{"compound": "AlN(0001), with three F for every four top Al atoms", "system": "C atom (in C2H5; bonded to 2 H and C, and to Al of the surface) of reacted ZnEt2 (split into C2H5Zn (on F) and C2H5 (on Al)), coverage 1.00 per nm²", "method": "r2SCAN+rVV10", "remark": "the slab has an unscreened polarization field; other products may be lower", "bond length C-H [Å]": 1.09, "bond length C-C [Å]": 1.54, "bond length C-Al (to the surface) [Å]": 1.99, "height above the adsorbate-free surface's top heavy atom [Å]": 0.3}
{"compound": "a-HfO2 (6.7 F/nm²)", "system": "C atom (bonded to 3 H and C) of intact adsorbed EtOH, coverage 0.84 per nm²", "method": "r2SCAN+rVV10", "remark": "one small patch, and a learned potential made the glass; the surface is metastable, as it has a lower form; a bond of the surface opens", "bond length C-H [Å]": 1.09, "bond length C-C [Å]": 1.51, "height above the adsorbate-free surface's top heavy atom [Å]": 0.6}
{"compound": "hydroxylated monoclinic ZrO2(-111), with 4.5 bridging OH per nm²", "system": "C atom (bonded to 3 H and C) of intact adsorbed Si(nPr)Cl3, coverage 0.75 per nm²", "method": "r2SCAN+rVV10", "remark": "partly dissociated, with a bond stretched by over 18%; at best metastable, as a reacted form is lower; a bond of the surface opens", "bond length C-H [Å]": 1.09, "bond length C-C [Å]": 1.52, "height above the adsorbate-free surface's top heavy atom [Å]": 5.2}
{"compound": "bare Pd(111)", "system": "C atom (bonded to H and 2 C, and to Pd of the surface) of intact adsorbed acetylacetone (enol), coverage 0.95 per nm²", "method": "r2SCAN+rVV10", "bond length C-H [Å]": 1.09, "shortest bond length C-C [Å]": 1.43, "longest bond length C-C [Å]": 1.46, "bond length C-Pd (to the surface) [Å]": 2.23, "height above the adsorbate-free surface's top heavy atom [Å]": 2.1}
{"compound": "bare Si0.5Ge0.5(100), with buckled dimers (p(2×2))", "system": "C atom (in C2H5; bonded to 3 H and C) of reacted ZnEt2 (split into C2H5Zn (on Ge) and C2H5 (on Si)), coverage 0.82 per nm²", "method": "r2SCAN+rVV10", "remark": "one random arrangement of the alloy; other products may be lower", "bond length C-H [Å]": 1.09, "bond length C-C [Å]": 1.53, "height above the adsorbate-free surface's top heavy atom [Å]": 1.5}
{"compound": "(2×1)-reconstructed Si(100) surface with one Si–OH and one Si–H per dimer, all Si–OH on the same side of the row", "system": "C atom (in CH2; bonded to 2 H, and to 2 Si of the surface) of reacted CH2 (inserted into a surface Si-Si bond), coverage 0.85 per nm²", "method": "r2SCAN+rVV10", "remark": "the surface is metastable, as it has a lower form; other products may be lower", "bond length C-H [Å]": 1.10, "shortest bond length C-Si (to the surface) [Å]": 1.88, "longest bond length C-Si (to the surface) [Å]": 1.89, "height above the adsorbate-free surface's top heavy atom [Å]": -0.5}
{"compound": "clean c-TaN(100) with a distorted structure", "system": "C atom (bonded to H, C and S, and to Ta of the surface; one of 2 alike) of intact adsorbed thiophene, coverage 0.65 per nm²", "method": "r2SCAN+rVV10", "remark": "the thin slab distorts; the surface is metastable, as it has a lower form", "bond length C-H [Å]": 1.09, "bond length C-C [Å]": 1.48, "bond length C-S [Å]": 1.87, "bond length C-Ta (to the surface) [Å]": 2.31, "height above the adsorbate-free surface's top heavy atom [Å]": 1.6}
{"compound": "bare (111)-oriented iridium surface", "system": "C atom (bonded to H, 2 C and Ir; one of 5 alike) of intact adsorbed (1,5-cyclooctadiene)(ethylcyclopentadienyl)iridium, coverage 0.63 per nm²", "method": "r2SCAN+rVV10", "remark": "partly dissociated, with a bond stretched by over 18%", "bond length C-H [Å]": 1.11, "bond length C-C [Å]": 1.45, "bond length C-Ir [Å]": 2.16, "height above the adsorbate-free surface's top heavy atom [Å]": 2.9}
{"compound": "SiO2(101) (α-cristobalite, single SiOH: 4.9 nm⁻²)", "system": "C atom (bonded to 3 H and C; one of 3 alike) of intact adsorbed Sc(MeCp)3, coverage 0.61 per nm²", "method": "r2SCAN+rVV10", "remark": "partly dissociated, with a bond stretched by over 18%", "bond length C-H [Å]": 1.09, "bond length C-C [Å]": 1.50, "height above the adsorbate-free surface's top heavy atom [Å]": 4.8}
{"compound": "bare (0001)-oriented cobalt surface", "system": "C atom (bonded to H and 2 C; one of 2 alike) of intact adsorbed CoCp2, coverage 1.19 per nm²", "method": "r2SCAN+rVV10", "remark": "partly dissociated, with a bond stretched by over 18%; at best metastable, as a reacted form is lower", "bond length C-H [Å]": 1.08, "shortest bond length C-C [Å]": 1.40, "longest bond length C-C [Å]": 1.42, "height above the adsorbate-free surface's top heavy atom [Å]": 3.3}
{"compound": "clean Ge(100)-p(2×2) with buckled dimers", "system": "C atom (bonded to H, C and N; C-C 1.36 Å, C-N 1.38 Å) of intact adsorbed pyrrole, coverage 0.78 per nm²", "method": "r2SCAN+rVV10", "bond length C-H [Å]": 1.08, "height above the adsorbate-free surface's top heavy atom [Å]": 2.2}
{"compound": "amorphous Al2O3 with 7.2 OH per nm²", "system": "C atom (in a molecule with no bond to the surface; bonded to H, N and 2 C; one of 2 alike) of intact adsorbed SiH3(NiPr2), coverage 0.90 per nm²", "method": "r2SCAN+rVV10", "remark": "one small patch, and a learned potential made the glass; the surface is metastable, as it has a lower form", "bond length C-H [Å]": 1.09, "bond length C-N [Å]": 1.50, "shortest bond length C-C [Å]": 1.52, "longest bond length C-C [Å]": 1.53, "height above the adsorbate-free surface's top heavy atom [Å]": 0.6}
{"compound": "bare 4H-SiC(11-20)", "system": "C atom (bonded to H and 2 C; one of 2 alike) of intact adsorbed aniline, coverage 0.93 per nm²", "method": "r2SCAN+rVV10", "bond length C-H [Å]": 1.09, "shortest bond length C-C [Å]": 1.34, "longest bond length C-C [Å]": 1.51, "height above the adsorbate-free surface's top heavy atom [Å]": 2.4}
{"compound": "clean NiAl(110) slab", "system": "C atom (bonded to H and 2 C; one of 4 alike) of adsorbed MgCp2 (with a ligand detached from its metal), coverage 1.08 per nm²", "method": "r2SCAN+rVV10", "remark": "partly dissociated, with a bond stretched by over 18%", "bond length C-H [Å]": 1.08, "shortest bond length C-C [Å]": 1.40, "longest bond length C-C [Å]": 1.45, "height above the adsorbate-free surface's top heavy atom [Å]": 2.4}
{"compound": "Pt(111)-(2×2)-O (θ = 1/4, fcc sites)", "system": "C atom (in C5H5; bonded to H and 2 C; one of 2 alike) of the adsorbed product of the step RuCp2 → Ru(C5H5)* + C5H5*, coverage 0.94 per nm²", "method": "r2SCAN+rVV10", "remark": "the program warned about the relaxation's electronic state; the product may have lower forms", "bond length C-H [Å]": 1.08, "shortest bond length C-C [Å]": 1.36, "longest bond length C-C [Å]": 1.46, "height above the adsorbate-free surface's top heavy atom [Å]": 1.8}
{"compound": "clean wz-ZnO(10-10) surface", "system": "C atom (in C4H10N; bonded to 3 H and C; one of 2 alike) of the adsorbed product of the step SiH2(NEt2)2 → SiH2(NEt2)* + NEt2*, coverage 0.75 per nm²", "method": "r2SCAN+rVV10", "remark": "the product may have lower forms", "bond length C-H [Å]": 1.09, "bond length C-C [Å]": 1.52, "height above the adsorbate-free surface's top heavy atom [Å]": 2.8}
{"compound": "bare Mo(110)", "system": "C atom (in C14H20HfO; bonded to H, 2 C and Hf; one of 3 alike) of reacted Hf(MeCp)2Me(OMe) (rearranged), coverage 0.65 per nm²", "method": "r2SCAN+rVV10", "remark": "other products may be lower", "bond length C-H [Å]": 1.08, "shortest bond length C-C [Å]": 1.41, "longest bond length C-C [Å]": 1.43, "bond length C-Hf [Å]": 2.54, "height above the adsorbate-free surface's top heavy atom [Å]": 3.5}
{"compound": "β-Si3N4 (0001) facet functionalized with OH at 6.0/nm² and NH at 6.0/nm²", "system": "C atom (in C12H33N4Zr; bonded to 3 H and C; C-C 1.53 Å; one of 3 alike) of reacted Zr(NEtMe)4 (turned into C12H33N4Zr (with H from the slab, on O)), coverage 0.67 per nm²", "method": "r2SCAN+rVV10", "remark": "the surface is metastable, as it has a lower form; other products may be lower", "bond length C-H [Å]": 1.09, "height above the adsorbate-free surface's top heavy atom [Å]": 6.4}
{"compound": "amorphous Ta2O5 with 4.7 OH per nm²", "system": "C atom (in C6H17HfN2O; bonded to 2 H, N and C; one of 2 alike) of the adsorbed product of the step O-Hf(NEtMe)3* + H2O → O-Hf(NEtMe)2(OH)* + HNEtMe (earlier: Hf(NEtMe)4 binds at O-H and loses NEtMe as HNEtMe), coverage 0.79 per nm²", "method": "r2SCAN+rVV10", "remark": "one small patch, and a learned potential made the glass; the surface is metastable, as it has a lower form; the product may have lower forms", "bond length C-H [Å]": 1.10, "bond length C-N [Å]": 1.45, "bond length C-C [Å]": 1.53, "height above the adsorbate-free surface's top heavy atom [Å]": 0.8}
{"compound": "clean anatase TiO2(101)", "system": "C atom (bonded to 3 H and Si; one of 2 alike) of intact adsorbed SiMe2(NMe2)2, coverage 0.86 per nm²", "method": "r2SCAN+rVV10", "bond length C-H [Å]": 1.09, "bond length C-Si [Å]": 1.86, "height above the adsorbate-free surface's top heavy atom [Å]": 2.4}